First-principles data

LAK predicts that Al4InAsPSb3 [#1] (ordering with P1 symmetry, 60% of pairs unlike) (remark: doubtful: it includes the strain energy of another functional's geometry) has a ΔE relative to the Cm configuration of 0.680 meV/atom.